Q: What does PBEsol ΔSCF on r2SCAN+rVV10 geometries give for a surface Hf atom (bonded to 6 O, and to N of the adsorbate; 1.0 Å below the adsorbate-free surface's top heavy atom; one of 3 alike) beside the adsorbed product of the step Hf(NEtMe)4 → Hf(NEtMe)3* + NEtMe* on clean monoclinic HfO2(-111) slab (coverage = 0.76/nm2) (remark: its lab check passed, but had no case like this; the product may have lower forms; less sure for a transition metal in a compound)?
A: The ΔBE(Hf 4f7/2) vs. the substrate peak is -0.03 eV.